Computed values

| Formula | Space group | System | Functional | Remark | Result |
|---|---|---|---|---|---|
| ZnInGaO4 | R3m, rhombohedral | point defect Si_Ga, ordered cell, defect charge +1, defect density 1e20 cm⁻³, scattering by free carriers not included | PBEsol (partly with r²SCAN force constants) + T-matrix and Boltzmann transport | the same calculation in r2SCAN missed its lab check on dopants that give free carriers; the defect's scattering is probably a little low; the real, disordered material conducts heat much less well | mean phonon-defect scattering rate at 0.5 THz (force-constant perturbation only) 0.0030 ns⁻¹; mean phonon-defect scattering rate at 1 THz (force-constant perturbation only) 0.045 ns⁻¹; mean phonon-defect scattering rate at 1.5 THz (force-constant perturbation only) 0.23 ns⁻¹; mean phonon-defect scattering rate at 2 THz (force-constant perturbation only) 1.1 ns⁻¹; mean phonon-defect scattering rate at 3 THz (force-constant perturbation only) 17 ns⁻¹; mean phonon-defect scattering rate at 4 THz (force-constant perturbation only) 13 ns⁻¹ |
| a-SiO2 surface covered with fluorine at 4.1 atoms/nm² | - | tricarbonyl(trimethylenemethane)ruthenium adsorbed, 1.45 nm² periodic slab, gas held at 10 Pa | transition-state theory on ωB97M-V//r²SCAN+rVV10 | not checked against measurements; one patch of a glass that a learned potential made; the slab has a lower form | log10 of the equilibrium fractional coverage by the intact molecule at 250 °C, ignoring reactions -7.1 |